Simulation summary

[VO2Cl(H2O)3] dissolved in water, dist. oct., spin mult. 1 | B3LYP-D4/C-PCM with no outer waters | vanadium–chlorine bond length: 2.320 Å | bond distance between vanadium and the oxo oxygen: 1.610 Å | shortest V–O(aqua) bond length: 2.108 Å | longest V–water bond distance: 2.329 Å